Computed values

a free-standing (001) film of 2 cation layers cut from tetragonal (P42/nmc) HfO2, indexed on a 3.6 × 3.6 × 5.2 Å cell, bare, held to its symmetry by LDA on r2SCAN+rVV10 geometries (remark: not checked against measurements; keeps its phase only while its symmetry is held) -> surface energy (mean of both faces) 1.6 J m⁻², excess energy over the monoclinic bulk crystal (space group P21/c) 1391.2 meV per cation, magnitude of the vacuum potential step across the slab 0.00 eV
freestanding Hf0.5Zr0.5O2 membrane with (010) faces and 6 cation layers, derived from the polar oIII polymorph (Pca2_1), clean 2×1 slab, polar axis along c, alternating Hf/Zr layers by HSE06 on r2SCAN+rVV10 geometries (remark: not checked against measurements) -> surface energy (mean of both faces) 1.6 J m⁻², excess energy over the monoclinic bulk crystal (space group P21/c) 508.1 meV per cation, bulk energy of the parent phase with respect to monoclinic P21/c bulk 66.5 meV per cation, magnitude of the vacuum potential step across the slab 0.00 eV
isolated slab with 6 metal-atom layers built from bulk P21/c ZrO2 in the (100) orientation, HCl coverage of 2 per 28 Å² on each side by one-shot HSE06 on r2SCAN+rVV10 orbitals and geometries (remark: not checked against measurements) -> surface energy (mean of both faces, relative to the crystal and free HCl at 0 K) -0.1 J m⁻², energy measured from the monoclinic (P21/c) bulk and a reservoir of free HCl at 0 K -30.3 meV per cation, adsorption energy per HCl relative to the bare film (negative if favorable) -1.496 eV
free-standing TiO2 in the rutile structure (P42/mnm, (001) slab, thickness = 10 cation layers), 2×2 in-plane cell, uptake of 4 HCl per face per 84 Å² by r2SCAN+rVV10 (remark: not checked against measurements) -> surface energy (mean of both faces, relative to the crystal and free HCl at 0 K) 0.3 J m⁻², adsorption energy per HCl relative to the bare film (negative if favorable) -1.811 eV
free-standing (110) film of 10 cation layers cut from zinc blende (F-43m) ZnO, clean slab, indexed to a 4.5 × 4.5 × 4.5 Å bulk cell by r2SCAN+rVV10 (remark: not checked against measurements) -> surface energy (mean of both faces) 1.3 J m⁻², excess energy over wurtzite bulk (P63mc) 261.5 meV per cation, energy of the crystal that it was cut from relative to the bulk wurtzite (P63mc) phase 17.1 meV per cation, magnitude of the vacuum potential step across the slab 0.00 eV
trigonal Ni2Al3 (space group P-3m1), (10-12) facet, outer planes as cut: AlNi/AlNi/Al/AlNi at depths of 0.0/0.5/1.3/2.0 Å, axes: 4.0 × 4.0 × 4.9 Å by optB88-vdW//rev-vdW-DF2 (remark: not checked against measurements) -> surface energy (at mid-range chemical potentials) 2.5 J m⁻²
a free-standing (01-11) film of 6 cation layers cut from hexagonal (P-3m1) La2O3, indexed on a 3.9 × 3.9 × 6.1 Å cell, at -2% biaxial strain, bare by r2SCAN+rVV10 (remark: not checked against measurements) -> surface energy (mean of both faces, relative to the equally strained crystal) 0.9 J m⁻², energy relative to the bulk hexagonal (P-3m1) phase without strain 260.5 meV per cation, energy of the equally strained crystal that it was cut from relative to the bulk hexagonal (P-3m1) phase without strain 13.2 meV per cation, magnitude of the vacuum potential step across the slab 0.00 eV
orthorhombic HfSi (space group Pnma), (201) facet, outer planes as cut: Si/HfSi/Hf/Hf at depths of 0.0/0.6/1.2/1.4 Å, axes: 6.9 × 3.8 × 5.2 Å by rev-vdW-DF2 (remark: not checked against measurements) -> surface energy 2.5 J m⁻²